Q: What does PBEsol give for GdScO3 perovskite ((001) film, -2% epitaxial strain, P21/m phase, pseudocubic a ≤ b, monodomain, at constant strain and T = 0 K) (remark: not checked against measurements)?
A: The effective dielectric constant perpendicular to the film plane over a ±1 MV/cm field range is 28.6, the through-thickness polarization induced by a 1 MV/cm field is 2.44 μC/cm² and the electrostatic energy density stored at 1 MV/cm along the film normal is 1.22 J/cm³.

Q: What does LDA give for a (110) superlattice of rutile TiO2 and SnO2 (2 and 2 cation planes in turn, stress-free, space group P-1, the ideal rutile cell's axes a ≤ b, single domain at 0 K and fixed strain) (remark: the same calculation in r2SCAN+rVV10 missed its lab check; undoped rutile TiO2 comes out much too soft)?
A: The relative permittivity perpendicular to the layers, evaluated between ±1 MV/cm is 23.5, the electric-field-induced polarisation along the stacking direction at 1 MV/cm is 1.99 μC/cm² and the stored energy density ∫E dP from 0 to 1 MV/cm normal to the layers is 0.99 J/cm³.

Q: What does LDA give for anatase TiO2 with 1 Sn for Ti in 8 formula units ((001) film at -2% biaxial strain, space group P-42m, the ideal anatase cell's axes a ≤ b, single domain at 0 K and fixed strain) (remark: the same calculation in r2SCAN+rVV10 missed its lab check; its symmetry isn't settled)?
A: The effective dielectric constant perpendicular to the film plane over a ±1 MV/cm field range is 22.1, the through-thickness polarization induced by a 1 MV/cm field is 1.87 μC/cm² and the electrostatic energy density stored at 1 MV/cm along the film normal is 0.93 J/cm³.

Task: estimate the LDA result for anatase-type TiO2 doped with 1 Ti-site Dy and 1 O-site F per 8 formula units (most stable configuration found, fully relaxed cell, monoclinic Cm, parent anatase axes with a ≤ b, monodomain, constant strain, T = 0 K) (remark: the same calculation in r2SCAN+rVV10 missed its lab check; the anatase cell is probably only metastable; the cell is polar, so this may be a frozen ferroelectric's response).
Answer: differential permittivity along b averaged over fields from −1 to +1 MV/cm 76.6, induced polarization ΔP along b at E = 1 MV/cm 6.69 μC/cm² and Wst (1 MV/cm, E ∥ b) 3.17 J/cm³

Q: What does PBEsol give for TiO2 in its anatase form ((001)-oriented film under +2% biaxial strain, space group I41/amd, axes of the ideal anatase cell with a ≤ b, single domain, 0 K, constant strain) (remark: the same calculation in r2SCAN+rVV10 missed its lab check)?
A: The effective dielectric constant perpendicular to the film plane over a ±1 MV/cm field range is 28.2, the through-thickness polarization induced by a 1 MV/cm field is 2.41 μC/cm² and the electrostatic energy density stored at 1 MV/cm along the film normal is 1.20 J/cm³.

Task: estimate the LDA result for NaNbO3 perovskite (unstressed R3c cell, pseudocubic setting a ≤ b ≤ c, monodomain, constant strain, 0 K) (remark: the same calculation in r2SCAN+rVV10 missed its lab check; functionals give different space groups; the cell is polar, so this may be a frozen ferroelectric's response).
Answer: effective dielectric constant along the a axis over a ±1 MV/cm field range 53.5, field-induced polarization along a at 1 MV/cm (stiffer sense) 3.88 μC/cm², stored energy density ∫E dP from 0 to 1 MV/cm along a, in the stiffer sense 1.83 J/cm³, induced polarization along the a axis at 1 MV/cm for the softer field polarity 5.42 μC/cm² and stored energy density at 1 MV/cm along a (softer field polarity) 2.89 J/cm³

Q: What does PBEsol give for anatase TiO2 co-doped with 1 Gd substituting for Ti and 1 interstitial H per 8 formula units (lowest-energy arrangement identified, zero stress, space group P1, ideal anatase setting with a ≤ b, monodomain, clamped (constant-strain) response at 0 K) (remark: the same calculation in r2SCAN+rVV10 missed its lab check; the cell is polar, so this may be a frozen ferroelectric's response)?
A: The differential permittivity along b averaged over fields from −1 to +1 MV/cm is 63.6, the P_ind along b (E = 1 MV/cm, stiffer sense) is 5.37 μC/cm², the Wst (1 MV/cm, E ∥ b, stiffer sense) is 2.45 J/cm³, the change in polarization on applying 1 MV/cm along the softer of the ±b directions is 5.71 μC/cm² and the stored energy density at 1 MV/cm along the b axis for the softer field polarity is 2.63 J/cm³.

Task: estimate the r2SCAN+rVV10 with PBEsol's Born charges and ε∞ result for LaAlO3 perovskite ((001) film, -2% epitaxial strain, I4/mcm phase, pseudocubic a ≤ b, monodomain, at constant strain and T = 0 K) (remark: not checked against measurements).
Answer: effective dielectric constant perpendicular to the film plane over a ±1 MV/cm field range 28.5, through-thickness polarization induced by a 1 MV/cm field 2.43 μC/cm² and electrostatic energy density stored at 1 MV/cm along the film normal 1.21 J/cm³

Task: estimate the r2SCAN+rVV10 with PBEsol's Born charges and ε∞ result for a perovskite SrTiO3 supercell of 4 formula units with 1 Sr removed and 2 H added interstitially (most stable configuration found, fully relaxed cell, monoclinic Cm, pseudocubic a ≤ b ≤ c, monodomain, constant strain, T = 0 K) (remark: this method missed its lab check; seems to include a switch that may be irreversible; the cell is polar, so this may be a frozen ferroelectric's response; omits the quantum motion that keeps real SrTiO3 non-polar).
Answer: effective dielectric constant along the a axis over a ±1 MV/cm field range 245, field-induced polarization along a at 1 MV/cm (stiffer sense) 6.38 μC/cm², stored energy density ∫E dP from 0 to 1 MV/cm along a, in the stiffer sense 2.86 J/cm³, induced polarization along the a axis at 1 MV/cm for the softer field polarity 36.81 μC/cm² and stored energy density at 1 MV/cm along a (softer field polarity) 3.24 J/cm³

Q: What does r2SCAN+rVV10 with PBEsol's Born charges and ε∞ give for perovskite (SrTiO3)_8 containing 3 substitutional Hf at Ti positions (one quasi-random atomic arrangement, lattice vectors frozen at their stress-free values, symmetry P1, pseudo-cubic axes a, b, c from shortest to longest, one domain at 0 K) (remark: this method missed its lab check; seems to include a switch that may be irreversible; the cell is polar, so this may be a frozen ferroelectric's response; omits the quantum motion that keeps real SrTiO3 non-polar)?
A: The differential permittivity along b averaged over fields from −1 to +1 MV/cm is 179, the P_ind along b (E = 1 MV/cm, stiffer sense) is 5.29 μC/cm², the Wst (1 MV/cm, E ∥ b, stiffer sense) is 2.47 J/cm³, the change in polarization on applying 1 MV/cm along the softer of the ±b directions is 26.24 μC/cm² and the stored energy density at 1 MV/cm along the b axis for the softer field polarity is 4.80 J/cm³.

Q: What does r2SCAN+rVV10 with PBEsol's Born charges and ε∞ give for rutile-type TiO2 with 2 substitutional Er on the Ti sublattice and 1 vacancy on the O sublattice per 12-formula-unit cell (lowest arrangement found, stress-free, space group Pm, the ideal rutile cell's axes a ≤ b, single domain at 0 K and fixed strain) (remark: this method missed its lab check; the rutile cell can't hold a distortion that may lower it; functionals disagree on whether it's polar; the cell is polar, so this may be a frozen ferroelectric's response; its symmetry isn't settled; undoped rutile TiO2 comes out much too soft)?
A: The differential permittivity along b averaged over fields from −1 to +1 MV/cm is 57.2, the P_ind along b (E = 1 MV/cm, stiffer sense) is 4.93 μC/cm², the Wst (1 MV/cm, E ∥ b, stiffer sense) is 2.30 J/cm³, the change in polarization on applying 1 MV/cm along the softer of the ±b directions is 5.02 μC/cm² and the stored energy density at 1 MV/cm along the b axis for the softer field polarity is 2.34 J/cm³.

Q: What does r2SCAN+rVV10 with PBEsol's Born charges and ε∞ give for Ruddlesden-Popper Sr3Hf2O7 ((001) film at 0% biaxial strain, space group Cmc21, the ideal Ruddlesden-Popper cell's axes a ≤ b, single domain at 0 K and fixed strain) (remark: not checked against measurements)?
A: The effective dielectric constant perpendicular to the film plane over a ±1 MV/cm field range is 16.7, the through-thickness polarization induced by a 1 MV/cm field is 1.39 μC/cm² and the electrostatic energy density stored at 1 MV/cm along the film normal is 0.69 J/cm³.